Calculated properties

transition-state theory on rev-vdW-DF2//r²SCAN+rVV10 gives the etch step (*O)2SiF2 + HF(g) → (*O)SiF3 + *OH (HF breaking the Si-O back bond; once the site has reacted with 1 HF) on (101) α-cristobalite SiO2 bearing 4.9 NH2 groups per nm² (1.63 nm² supercell) (remark: r2SCAN+rVV10 missed its lab check on barriers; the surface is metastable, as it has a lower form) a log10(r/s⁻¹) for barrier crossing per vacant site from the gas at 1 Torr and 25 °C of -10.4, a log10(r/s⁻¹) for barrier crossing per vacant site from the gas at 1 Torr and 250 °C of -5.2, a log10(r/s⁻¹) for barrier crossing per vacant site from the gas at 1 Torr and 600 °C of -2.4, a base-10 logarithm of the first-order rate constant in s⁻¹ for reaction of the adsorbed reactant at 25 °C of -9.4, a base-10 logarithm of the first-order rate constant in s⁻¹ for reaction of the adsorbed reactant at 250 °C of -0.2 and a base-10 logarithm of the first-order rate constant in s⁻¹ for reaction of the adsorbed reactant at 600 °C of 4.8.